Si3Ge:Al (P-4m2, 4.17% of Si sites, [Al] = 1.5×10²¹ cm⁻³) (ordered alloy, periodic array of neutral dopants, site beside 2 Si and 2 Ge, at the undoped r2SCAN lattice, site symmetry mm2, no spin-orbit coupling) was studied in HSE06 on r²SCAN geometries (remark: this method missed its lab check; another form is close in energy, and other methods may prefer it), where its optical effective mass of the holes equals 0.376 m_e and its unscreened plasma energy equals 2.35 eV.

crystalline Si3Ge (P-4m2) with 1.9×10²⁰ cm⁻³ of In impurities at 1.56% Ge-site occupancy (ordered alloy, periodic dopants in charge state q = 0, undoped lattice parameters from r2SCAN, w/o SOC) was studied in TASK on r²SCAN geometries (remark: the same calculation in HSE06 missed its lab check; the mass is rough, as the band is strongly mixed), where its optical effective mass of the holes equals 0.305 m_e and its unscreened plasma energy equals 0.923 eV.

4H-SiC (P63mc) with Al on 2.78% of the Si sites (1.3×10²¹ cm⁻³) (periodic array of neutral dopants, site beside 4 C (hexagonal), at the undoped r2SCAN lattice, site symmetry 3m, no spin-orbit coupling) was studied in TASK on r²SCAN geometries (remark: the same calculation in HSE06 missed its lab check; another form is close in energy, and other methods may prefer it), where its optical effective mass of the holes equals 1.10 m_e and its unscreened plasma energy equals 1.30 eV.

Within TASK on r²SCAN+rVV10 geometries, 2H-WSe2 (space group P63/mmc) doped with 2.0×10²¹ cm⁻³ arsenic occupying 6.25% of the selenium sites (bulk layered material, ordered neutral dopants, lattice constants fixed at pristine r2SCAN+rVV10 values, SOC neglected) (remark: the same calculation in HSE06 missed its lab check; the sampled k-points may miss some valleys) is found to have an optical effective mass of the holes of 0.840 m_e and a unscreened plasma energy of 1.82 eV.

Within DFT (r2SCAN), Si3Ge:In (P-4m2, 12.5% of Ge sites, [In] = 1.5×10²¹ cm⁻³) (ordered alloy, periodic dopants in charge state q = 0, undoped lattice parameters from r2SCAN, w/o SOC) (remark: the same calculation in HSE06 missed its lab check; the mass is rough, as the band is strongly mixed) is found to have an optical effective mass of the holes of 0.381 m_e and a unscreened plasma energy of 2.34 eV.

P63mc 4H-SiC with 2.08% Ga occupancy of the Si sublattice (1.0×10²¹ cm⁻³) (r2SCAN cell dimensions of the dopant-free crystal, periodic neutral dopants, h site 4-fold coordinated by C, local point group 3m, spin-orbit effects excluded) was studied in LAK on r²SCAN geometries (remark: the same calculation in HSE06 missed its lab check; another form is close in energy, and other methods may prefer it), where its optical effective mass of the holes equals 1.21 m_e and its unscreened plasma energy equals 1.07 eV.

2H-WS2 (space group P63/mmc) with N replacing 1.56% of the S atoms (5.7×10²⁰ cm⁻³) (bulk layered material, ordered neutral dopants, lattice constants fixed at pristine r2SCAN+rVV10 values, SOC neglected) was studied in r²SCAN on r²SCAN+rVV10 geometries (remark: the same calculation in HSE06 missed its lab check; the mass is rough, as the band is strongly mixed), where its optical effective mass of the holes equals 0.923 m_e and its unscreened plasma energy equals 0.927 eV.

Within TASK on r²SCAN geometries, crystalline Si3Ge (P-4m2) with 7.5×10²⁰ cm⁻³ of B impurities at 6.25% Ge-site occupancy (ordered alloy, periodic dopants in charge state q = 0, undoped lattice parameters from r2SCAN, w/o SOC) (remark: the same calculation in HSE06 missed its lab check) is found to have an optical effective mass of the holes of 0.317 m_e and a unscreened plasma energy of 1.81 eV.

Within LAK on r²SCAN+rVV10 geometries, 2H-WSe2 (space group P63/mmc) with Nb replacing 4.17% of the W atoms (6.7×10²⁰ cm⁻³) (bulk layered material, ordered neutral dopants, lattice constants fixed at pristine r2SCAN+rVV10 values, SOC neglected) (remark: the same calculation in HSE06 missed its lab check; the sampled k-points may miss some valleys) is found to have an optical effective mass of the holes of 0.862 m_e and a unscreened plasma energy of 1.04 eV.

Within LAK on r²SCAN geometries, Al-doped Si (Fd-3m, 7.7×10²⁰ cm⁻³, 1.56 at.% substitutional Al) (periodic dopants in the neutral charge state, lattice vectors of the r2SCAN-relaxed undoped host, spin-orbit effects omitted) (remark: the same calculation in HSE06 missed its lab check) is found to have an optical effective mass of the holes of 0.391 m_e and a unscreened plasma energy of 1.65 eV.

Within r²SCAN on r²SCAN+rVV10 geometries, 2H-WS2 (space group P63/mmc) with Nb replacing 4.17% of the W atoms (7.7×10²⁰ cm⁻³) (bulk layered material, ordered neutral dopants, lattice constants fixed at pristine r2SCAN+rVV10 values, SOC neglected) (remark: the same calculation in HSE06 missed its lab check) is found to have an optical effective mass of the holes of 0.806 m_e and a unscreened plasma energy of 1.14 eV.

Within HSE06 on r²SCAN geometries, SiGe (F-43m) with Al on 3.12% of the Ge sites (7.3×10²⁰ cm⁻³) (ordered alloy, periodic array of neutral dopants, at the undoped r2SCAN lattice, no spin-orbit coupling) (remark: this method missed its lab check) is found to have an optical effective mass of the holes of 0.325 m_e and a unscreened plasma energy of 1.76 eV.

2H-MoSe2 (space group P63/mmc) with Ta replacing 3.12% of the Mo atoms (5.0×10²⁰ cm⁻³) (bulk layered material, ordered neutral dopants, lattice constants fixed at pristine r2SCAN+rVV10 values, SOC neglected) was studied in r²SCAN on r²SCAN+rVV10 geometries (remark: the same calculation in HSE06 missed its lab check; the sampled k-points may miss some valleys), where its optical effective mass of the holes equals 1.03 m_e and its unscreened plasma energy equals 0.820 eV.

2H-WSe2 (space group P63/mmc) with As replacing 2.08% of the Se atoms (6.7×10²⁰ cm⁻³) (bulk layered material, ordered neutral dopants, lattice constants fixed at pristine r2SCAN+rVV10 values, SOC neglected) was studied in r²SCAN on r²SCAN+rVV10 geometries (remark: the same calculation in HSE06 missed its lab check; the sampled k-points may miss some valleys), where its optical effective mass of the holes equals 0.892 m_e and its unscreened plasma energy equals 1.02 eV.

Within LAK on r²SCAN+rVV10 geometries, 2H-WSe2 (P63/mmc) with Ta on 3.12% of the W sites (5.0×10²⁰ cm⁻³) (bulk layered crystal, periodic array of neutral dopants, at the undoped r2SCAN+rVV10 lattice, no spin-orbit coupling) (remark: the same calculation in HSE06 missed its lab check; the sampled k-points may miss some valleys) is found to have an optical effective mass of the holes of 0.867 m_e and a unscreened plasma energy of 0.895 eV.

the F-43m phase of SiGe with Ga-for-Ge substitution at 6.25% of the Ge positions (doping level 1.5×10²¹ cm⁻³) (ordered alloy, periodic dopants in charge state q = 0, undoped lattice parameters from r2SCAN, w/o SOC) was studied in TASK on r²SCAN geometries (remark: the same calculation in HSE06 missed its lab check), where its optical effective mass of the holes equals 0.320 m_e and its unscreened plasma energy equals 2.51 eV.